1. β-tin, (101) slab: r2SCAN meta-GGA vacuum work function 4.20 eV [experiment: Sn (β, tetragonal, I41/amd): work function = 4.38 eV (photoelectric)]
2. In2 O7 Ti2 (space group Fd-3m, cubic): r2SCAN+rVV10 theoretical density 5.95 g/cm3, energy relative to competing phases 106 meV/atom, cohesive energy E_c 5.78 eV per atom
3. high-barium disilicate: r2SCAN meta-GGA modulus of rigidity 35 GPa, Young's modulus 86 GPa
4. Am2 Mn1 N3 (space group Immm, orthorhombic), (110) slab: r2SCAN meta-GGA specific surface energy 1.38 J/m2
5. ordered Cd0.8Zn0.2Te (space group I-4, tetragonal), (310) slab: r2SCAN+rVV10 specific surface energy 0.48 J/m2
6. K1 Nb2 O6 Sr1 (space group P4/mmm, tetragonal): r2SCAN meta-GGA modulus of rigidity 111 GPa, Young's modulus 279 GPa
7. Zn24TaV15O64 (space group Cm): r2SCAN meta-GGA volume per atom 11.1 Å³ per atom
8. Cs1 Ge1 S5 Ta1 (space group P-1, triclinic): r2SCAN meta-GGA theoretical density 4.06 g/cm3, energy relative to competing phases 17 meV/atom, cohesive energy E_c 4.40 eV per atom [experiment: density = 4.363 g/cm³ (triclinic, calculated from X-ray cell)]
9. Ga3 N1 O3 (space group Ima2, orthorhombic): HSE06 hybrid DFT calculated electronic band gap 2.53 eV
10. Au1 N40 Si29 (space group P1, triclinic): r2SCAN meta-GGA modulus of rigidity 115 GPa, Young's modulus 298 GPa
11. LaWN3 (lanthanum tungsten nitride) (space group R3c, rhombohedral): G0W0 from r2SCAN (with r2SCAN's spin-orbit coupling added) minimum vertical band gap from one-shot GW with spin-orbit coupling 2.04 eV, calculated G₀W₀+SOC gap difference E_g(direct) − E_g(fundamental) 0.24 eV
12. Ge2 Li1 N3 (space group Cmc21, orthorhombic): HSE06 hybrid DFT magnetization M 0.00 μ_B/atom
13. Ba2 O10 Ru3 (space group C2/m, monoclinic), (001) slab: r2SCAN meta-GGA IP 5.20 eV
14. AgGe3Te4 (space group Pm): r2SCAN+rVV10 magnetization M 0.00 μ_B/atom
15. HfTi5C6 (space group C2/m): r2SCAN meta-GGA surface energy of the most stable facet and termination in the C-rich limit 1.78 J/m2, work function Φ for the most stable facet and termination at the C-rich limit 4.50 eV
16. Ge1 O8 Zr3 (space group I-42m, tetragonal): r2SCANh calculated electronic band gap 5.52 eV